Calculated properties

Formula	Symmetry	Theory	Formation energy per atom [eV atom⁻¹]	lab value
tetragonal CsAuCl3 perovskite	I4/mmm	optB86b-vdW	-1.2	-
manganese metasilicate	P2₁/c, no. 14	vdW-DF3-opt2	-2.3	MnSiO3 (P-1): formation enthalpy -315.7 kcal/mol (298 K, crystalline)